DFT results

## C9H14N2O2 (P21)
r²SCAN+SOC results
r2SCAN band gap with spin-orbit coupling: 4.84 eV

## Li5AgCl6 (C2/m)
r²SCAN+SOC results
r2SCAN band gap with spin-orbit coupling: 4.33 eV

## trigonal CsCdAsBr6 (P312)
r²SCAN+SOC results
r2SCAN band gap with spin-orbit coupling: 3.23 eV

## monoclinic CsRbKH3 (P2_1/m)
r²SCAN+SOC results
r2SCAN band gap with spin-orbit coupling: 3.22 eV

## orthorhombic FrLa2CuS4 (Cmcm)
r²SCAN+SOC results
r2SCAN band gap with spin-orbit coupling: 1.20 eV

## C5H6O3 (P212121)
r²SCAN+SOC results
r2SCAN band gap with spin-orbit coupling: 4.86 eV

## trigonal NaLaHgF6 (P3)
r²SCAN+SOC results
r2SCAN band gap with spin-orbit coupling: 3.80 eV

## tetragonal K3Zn2HF6 (I4/mmm)
r²SCAN+SOC results
r2SCAN band gap with spin-orbit coupling: 3.84 eV

## monoclinic Ba3O2Cl2 (C2/m)
r²SCAN+SOC results
r2SCAN band gap with spin-orbit coupling: 3.03 eV

## cubic Fr2CuAsBr6 (Fm-3m)
r²SCAN+SOC results
r2SCAN band gap with spin-orbit coupling: 0.33 eV

## C6H5F3N2OS (Pnma)
r²SCAN+SOC results
r2SCAN band gap with spin-orbit coupling: 2.89 eV

## Li4PdSnO6 (C2)
r²SCAN+SOC results
r2SCAN band gap with spin-orbit coupling: 2.29 eV